DFT results

Boltzmann equation in r²SCAN+U gives SnVO4 (Cmmm, orthorhombic) an off-diagonal share of the phonon thermal conductivity at room temperature in an r2SCAN+U BTE calculation of 2.00 % and a mean phonon Γ/ω at room temperature (r2SCAN+U BTE) of 1.70 %. Boltzmann equation in r²SCAN+U gives spinel manganese ferrite an off-diagonal share of the phonon thermal conductivity at room temperature in an r2SCAN+U BTE calculation of 3.04 % and a mean phonon Γ/ω at room temperature (r2SCAN+U BTE) of 1.94 %. Boltzmann equation in r²SCAN+U gives FeTi2O2(PO4)2 (P2_1/c, monoclinic) an off-diagonal share of the phonon thermal conductivity at room temperature in an r2SCAN+U BTE calculation of 17.72 % and a mean phonon Γ/ω at room temperature (r2SCAN+U BTE) of 2.20 %. Boltzmann equation in r²SCAN+U predicts that Ni4B2S6O25 (P-3, trigonal) has an off-diagonal share of the phonon thermal conductivity at room temperature in an r2SCAN+U BTE calculation of 11.87 % and a mean fractional phonon linewidth ⟨Γ/ω⟩ at room temperature from r²SCAN+U of 2.4 %.